Formula	Case	Theory	Remark	Quadrupole coupling C_Q of ¹⁷O [MHz]
amorphous InGaZnO4	O atom (bonded to 3 In and 1 Zn at 1.89 to 2.27 Å), quenched, defect-free, sample ID 8	HSE06 on r2SCAN geometries	such values missed their lab check; a learned potential made the glass	2.20